Simulation summary

r²SCAN+rVV10 with HSE06 band edges gives 1L-SnSe/1L-SnS a CBO (SnSe − SnS) of -0.202 eV.
r²SCAN+rVV10 with HSE06 band edges predicts that the CaZrO$_{3}$(010)/tetragonal BaTiO$_{3}$(100) interface has a VBO (CaZrO$_{3}$ − BaTiO$_{3}$) of -0.53 eV and a CBO (CaZrO$_{3}$ − BaTiO$_{3}$) of 1.82 eV.
r²SCAN+rVV10 predicts that the MoN(10−10)–Cr(110) interface (remark: this method failed its lab check) has a work of separation of 3.83 J/m^2, a work of adhesion (limited to the metal's work of cohesion) of 3.83 J/m^2 and a wetting angle of 77 °.
r²SCAN with HSE06 band edges gives crystalline TcW on amorphous HfO2 (remark: a learned potential made the glass; doubtful) a φ$_{Bp}$ of 3.923 eV.
hybrid DFT (HSE06) predicts that Mg impurity on the Ga site at the Au(001)/GaAs(001) interface (1.56×10¹⁴ cm⁻²) (remark: an idealized interface; the same calculation in r2SCAN failed its lab check on Si and Ge) has an energy for Ga-site substitution in the GaAs interior with respect to the main interfacial site of 1.10 eV, an energy relative to the main interface site (Ga site, third atomic layer of GaAs) of 0.55 eV and a ΔE vs. main interface site (Ga site, GaAs atomic layer 1) of 0.00 eV.
r²SCAN+rVV10 predicts that Zn3Mo2O9(001) deposited on K2PtCl4(100) has a work of separation of 0.40 J/m^2, a shortest interfacial contact distance of 2.70 Å and an interface dipole potential step ΔV of 1.55 eV.
DFT (r2SCAN) gives ZrB$_{12}$ in contact with SiGe(001) an energy per unit interface area of 1.31 J/m^2.
r²SCAN+rVV10 predicts that the LuIr$_{2}$(100)/4H SiC(11-20) interface (remark: this method failed a lab check: work of separation) has a work of separation of 3.38 J/m^2.
r²SCAN+rVV10 predicts that the TaSi$_{2}$(0001)/CaMg$_{2}$Sb$_{2}$(0001) interface (remark: this method failed a lab check: work of separation) has a work of separation of 1.69 J/m^2.
r²SCAN+rVV10 with HSE06 band edges predicts that WSi$_{2}$(101)/B$_{4}$C(010) (remark: this method failed a lab check: a barrier's change between two metals on one substrate) has a φ$_{Bn}$ of 2.15 eV and a φ$_{Bp}$ of 1.64 eV.
r²SCAN+rVV10 predicts that Pm-3m TiIr3(100) on I4/mmm Tb2O2Te(102) (remark: this method failed a lab check: work of separation) has a work of separation of 1.93 J/m^2.
a dielectric-dependent hybrid + spin-orbit coupling predicts that the junction between β-(Al$_{x}$Ga$_{1-x}$)$_{2}$O$_{3}$ (x = 0.375) and β-Ga$_{2}$O$_{3}$ (substrate: β-Al$_{0.5}$In$_{0.25}$Ga$_{1.25}$O$_{3}$(001)) has a CBO (β-Ga$_{2}$O$_{3}$ − β-Al$_{0.75}$Ga$_{1.25}$O$_{3}$) of -0.619 eV, a theoretical bandgap of β-Al$_{0.75}$Ga$_{1.25}$O$_{3}$ of 5.611 eV and a theoretical bandgap of β-Ga$_{2}$O$_{3}$ of 4.972 eV.
DFT (r2SCAN) gives CrP2 on Si(111) an energy per unit interface area of 1.30 J/m^2.
r²SCAN+rVV10 predicts that the HoTl(110)/MnO(100) interface (remark: this method failed a lab check: work of separation) has a work of separation of 1.52 J/m^2.
r²SCAN+rVV10 with HSE06 band edges predicts that the BaTe$_{3}$(100)/SrF$_{2}$(110) interface has a VBO (BaTe$_{3}$ − SrF$_{2}$) of 2.96 eV and a CBO (BaTe$_{3}$ − SrF$_{2}$) of -4.73 eV.
r²SCAN+rVV10 predicts that the quartz-structured SiO$_{2}$(0001)–Ag(111) interface (remark: this method failed a lab check: a work of adhesion's change between two substrates) has a work of separation of 0.32 J/m^2, a work of adhesion (limited to the metal's work of cohesion) of 0.32 J/m^2 and a wetting angle of 138 °. As measured, Ag on SiO2 has a work of adhesion of 0.174 J/m² (1373 K, liquid metal, in He-5%H2, sessile drop).